Computed values

DFT (r2SCAN) gives PbZrO3 (lead zirconate) (Cmcm) (under uniaxial strain of +0.8% in the [100] direction) an E_strained − E_unstrained of 0.585 meV/atom and a σ_uniaxial (tensile > 0) of 1.869 GPa.
MACE-MPA-0+D3(BJ) (machine-learned potential) gives α-cristobalite SiO2 (P41212) (-1.5% uniaxial strain along [001], other dimensions held) an E_strained − E_unstrained of 0.513 meV/atom and a σ_uniaxial (tensile > 0) of -0.778 GPa.
DFT (PBEsol) gives Al3InO6 (R3) (ε_biax = -1.2% in the (0001) plane) an E_strained − E_unstrained of 4.623 meV/atom and an average in-plane stress (tensile positive) of -6.241 GPa.
MACE-MPA-0+D3(BJ) (machine-learned potential) predicts that Mo3WS8 (Imm2) (under biaxial strain of -1.5% in the (010) plane, other dimensions fixed) has an E_strained − E_unstrained of 9.655 meV/atom and an average in-plane stress (tensile positive) of -6.022 GPa.
PET-OMAD-S (machine-learned potential) predicts that Nb3TaCN3 (Pmm2) (under uniaxial strain of +1% in the [001] direction) has an E_strained − E_unstrained of 1.435 meV/atom and a σ_uniaxial (tensile > 0) of 4.226 GPa.
DFT (PBE) predicts that InGaNAs (P3m1) (+3.6% uniaxial strain along [1-100]) (remark: doubtful: it includes the strain energy of another functional's geometry) has an E_strained − E_unstrained of -1.954 meV/atom.
SevenNet-0+D3(BJ) (machine-learned potential) gives HgCdTe2 (P-4m2) (ε_biax = -1% in the (100) plane) an E_strained − E_unstrained of 1.005 meV/atom and an average in-plane stress (tensile positive) of -0.452 GPa.
DFT (PBEsol) predicts that TiGeSiO6 (P2) (-2% biaxial strain in the (001) plane) has an E_strained − E_unstrained of 5.695 meV/atom and an average in-plane stress (tensile positive) of -2.575 GPa.
DFT (PBEsol) predicts that Zn3CdO4 (R3m) (ε_biax = +1.5% in the (0001) plane) has an E_strained − E_unstrained of 3.418 meV/atom and an average in-plane stress (tensile positive) of 2.907 GPa.
MACE-MPA-0 (machine-learned potential) gives baddeleyite-type NbNO (P2_1/c) (under biaxial strain of +3% in the (001) plane, other dimensions fixed) an E_strained − E_unstrained of 29.27 meV/atom and an average in-plane stress (tensile positive) of 12.63 GPa.
PET-OMat-S (machine-learned potential) gives K2TlInO2Se2 (Pmm2) (+3.6% shear strain between [100] and [001]) an E_strained − E_unstrained of 0.631 meV/atom and a τ_shear of 0.198 GPa.
PET-OMat-S (machine-learned potential) gives InMo3Te3 (P6_3/m) (under biaxial strain of +1% in the (11-20) plane, other dimensions fixed) an E_strained − E_unstrained of 1.962 meV/atom and an average in-plane stress (tensile positive) of 1.120 GPa.
GFN1-xTB (tight binding) predicts that GeSi3C3Sn (P3m1) (ε_biax = +3% in the (0001) plane) has an E_strained − E_unstrained of 19.37 meV/atom and an average in-plane stress (tensile positive) of 7.509 GPa.
DFT (PBEsol) gives Sn2In2Au (Aea2) (ε_biax = +4.5% in the (001) plane) (remark: doubtful) an E_strained − E_unstrained of 9.935 meV/atom.
SevenNet-0 (machine-learned potential) predicts that willemite-II silicon nitride (under uniaxial strain of +2% in the [001] direction, other dimensions fixed) has an E_strained − E_unstrained of 4.502 meV/atom and a σ_uniaxial (tensile > 0) of 7.346 GPa.
DFT (LDA) predicts that a sheet of CdTeMoO6 (+1% biaxial strain in its plane) has an E_strained − E_unstrained of 1.332 meV/atom and a mean in-plane stress (σxx + σyy)/2 (negative in compression) of 1.664 N/m.